Simulation summary

migration of oxygen in the plane of the coincidence interface between Ir(111) and the Ti-terminated (111) face of TiN (16:13 coincidence cell, rotation angle 13.9°, TiN strained by 0.8% and 0.8%) was studied in RPBE (remark: the same calculation in r2SCAN missed its lab check; an idealized interface), where its relative energy of interstitial O, referenced to the most stable O state there equals 0.00 eV.

Within ωB97M-V with measured sublimation enthalpies, the reaction 1/2 [Cu(Me-amd)]2(g) + 1/2 CH3CH2OH(g) → Cu(s) + HMe-amd(g) + 1/2 CH3CHO(g) (HMe-amd: N,N'-dimethylacetamidine, Me-amd: N,N'-dimethylacetamidinate) (remark: this method missed its lab check) is found to have a reaction enthalpy at 298 K of -0.28 eV.

Within r2SCAN with a full core hole, an O atom (of a hydroxyl; neighbours Ga at 1.89 Å (which has 5 O), In at 2.10 Å (6 O), Zn at 2.27 Å (5 O); H at 0.990 Å; 0.99 Å from the defect) at interstitial H (charge +1; as a hydroxyl; nearest metals Ga at 2.4 Å, Ga at 2.5 Å, Ga at 2.6 Å, In at 2.8 Å and Zn at 2.8 Å) in non-crystalline In–Ga–Zn oxide with [In]:[Ga]:[Zn] = 2:3:1 (broadening of 1 eV, energy axis shifted so the ZnO peak matches experiment) (remark: such values missed their lab check; a learned potential made the glass) is found to have an O K-edge absorption threshold (taken at a cross-section of 0.25 Mb) of 533.88 eV, an E_centroid (O K-edge XAS, 528–548 eV) of 540.05 eV, an O K-edge XANES peak energy (peak 1 of 2) of 536.4 eV and an O K-edge absorption peak energy (2nd of 2 peaks) of 539.8 eV.

Within LAK on r2SCAN geometries, an In atom (bonded to 5 O at 2.06 to 2.46 Å) in amorphous In-Ga-Zn oxide (In:Ga:Zn = 3:2:1) (defect-free, quenched sample 8) (remark: such values missed their lab check, which had only other elements; a learned potential made the glass) is found to have a ¹¹⁵In quadrupolar coupling constant C_Q of -288 MHz.

Within transition-state theory on r2SCAN+rVV10, the reaction Al-O-H* + SiCl4 → Al-O-SiCl3* + HCl (next cycle's ligand exchange; following O-H* + AlMe3 → O-AlMe2* + CH4 and then O-AlMe2* + H2O → O-AlMe(OH)* + CH4 and then O-AlMe(OH)* + H2O → O-Al(OH)2* + CH4; the grafted Al is bonded to one O and one OH of the surface) on (101) surface of α-cristobalite SiO2 with 4.9 Q³ silanols per nm² (computational cell spanning 1.63 nm^2) (remark: this method missed its lab check on barriers; a barrierless path may exist; the starting surface has a lower form) is found to have a log10 of the rate constant (s⁻¹) for reaction from the adsorbed state at 300 °C of 8.8 and a log10 of the rate constant (s⁻¹) for reaction from the adsorbed state at 400 °C of 9.2.

Cl on C's site next to interstitial H in 4H-SiC [P63mc] (on the hexagonal site of C, net spin 1 μB at charge +1 and 0 μB at charge 0, in a metastable form at charge +1) was studied in r2SCAN (remark: depends on the cell's size; such energies were too low in their lab check), where its vertical luminescence energy for conduction-band electron capture, initial defect charge +1 equals 0.20 eV, its vertical electron photoionization energy of the defect in charge state 0 equals 0.91 eV, its vertical photoluminescence energy for hole capture at charge 0 equals 1.70 eV and its vertical absorption energy for exciting a valence band electron to the defect at charge +1 equals 2.40 eV.

The reaction Si-Si + H2S → Si-SH + H-Si of one molecule with one Si-Si bond in H12Si108 model of a-Si:H with 10% H (site-averaged over 3 representative bonds) was studied in rev-vdW-DF2 on r2SCAN+rVV10 geometries (remark: barely checked against measurements; a learned potential made the glass; probably about 0.2 eV too low, to judge by coupled cluster on molecules; many such bonds gave no path; at some sites the attacked bond doesn't fully break; at some sites it includes the molecule's move from another atom, where it may react more easily), where its ΔE‡ relative to the molecule's lowest minimum beside the bond equals 0.95 eV.

Within r2SCAN on r2SCAN+rVV10 geometries, a surface Si atom (bonded to 2 Si and 4 Ti, and to Si of the adsorbate; 0.1 Å above the adsorbate-free surface's top heavy atom) beside intact adsorbed Si(OEt)4 on bare TiSi2 (001) substrate (C54 phase) (adsorbed at a surface density of 0.64 × 10¹⁴ per cm²) (remark: the thin slab distorts; the surface is metastable, as it has a lower form) is found to have a ground-state partial charge on Si from Bader analysis of -0.43 e and a final-state Bader charge of Si, including the core-hole charge of -1.14 e.

Within DD-PBE0 on HSE06 geometries, Ag on Zn's site next to Si on Zn's site in wurtzite ZnO [P63mc] (charge +2, spin 1/2, about C1 symmetry, nucleus: Zn with 4 O at 1.96 to 1.98 Å, 3.1 Å from the atom with the most spin) (remark: the sign means little, as η is near 1) is found to have a zinc-67 nuclear quadrupole coupling constant (NQCC) of -5.46 MHz.

A Zn atom (bonded to 4 O; 3.23 Å from the defect) at an O vacancy with one H 4.0 Å away (charge -1; as H on metal; the missing O was bonded to 2 Ga and 2 Zn; the metals nearest to the vacant site are Ga at 1.3 Å, Zn at 1.8 Å, Zn at 2.1 Å, Zn at 3.2 Å and Zn at 3.4 Å) in a-GaZnO (Ga:Zn = 1:1) was studied in r2SCAN (remark: not checked against measurements; a learned potential made the glass; metals trap two of the electrons; without the cell's charged background, about 0.2 eV higher per unit of positive charge; with the core hole its sign may differ), where its initial-state ΔBE(Zn 1s) vs. the Zn mean in the defect-free film equals 0.15 eV and its initial-state contribution to the Zn 1s binding energy shift, referenced to the same atom with no defect present equals 0.17 eV.

Within optB88-vdW//rev-vdW-DF2, the reaction 4 W(s) + B2H6(g) → 2 W2B(s) + 3 H2(g) (remark: not checked against measurements) is found to have an E_elec(products) − E_elec(reactants) of -1.29 eV, a Gibbs free energy of reaction at 200 °C and 1 bar partial pressure of each gas of -2.70 eV, a Gibbs free energy of reaction at 300 °C and 1 bar partial pressure of each gas of -2.92 eV and a Gibbs free energy of reaction at 400 °C and 1 bar partial pressure of each gas of -3.15 eV.

Within transition-state theory on PBEsol, an isolated Nb adatom at the A-type step (square microfacet) of Pd(111) (remark: the same calculation in r2SCAN+rVV10 missed its lab check on barriers; the adatom is metastable, as it's lower once it enters or rearranges the surface; the prefactor is assumed, and may be tenfold off) is found to have a push-out rate per path for descending the step at 25 °C of 1.5e+08 s⁻¹, a push-out rate per path for descending the step at 100 °C of 1.2e+09 s⁻¹, a push-out rate per path for descending the step at 250 °C of 1.2e+10 s⁻¹ and a push-out rate per path for descending the step at 400 °C of 4.4e+10 s⁻¹.